First-principles data

Within RPBE ΔSCF on r2SCAN+rVV10 geometries, a surface Ru atom (bonded to 9 Ru, and to N of the adsorbate; 0.1 Å above the adsorbate-free surface's top heavy atom; one of 4 alike) beside reacted Sn(NMe2)4 (split into C6H18N3Sn (on Ru) and C2H6N (on Ru)) on bare Ru(0001) slab (adsorption density 0.99 nm⁻²) (remark: its lab check passed, but had no case like this; other products may be lower) is found to have a Ru 3d5/2 core-electron binding energy (CEBE) from E_F on a scale anchored to one measured line of 279.80 eV and an E_B(Ru 3d5/2) − E_B(substrate Ru 3d5/2) of -0.20 eV. A surface Ru atom (bonded to 6 Al and 4 Ru, and to Cl of the adsorbate; level with the adsorbate-free surface's top heavy atom; one of 2 alike) beside reacted SOCl2 (split into OS (on Al and Ru) and 2 × Cl (on Al and Ru)) on bare RuAl(110) (coverage 1.00 per nm²) was studied in RPBE ΔSCF on r2SCAN+rVV10 geometries (remark: its lab check passed, but had no case like this; its calibration, in a metal, may not carry over; other products may be lower), where its Ru 3d5/2 core-electron binding energy (CEBE) from E_F on a scale anchored to one measured line equals 278.68 eV.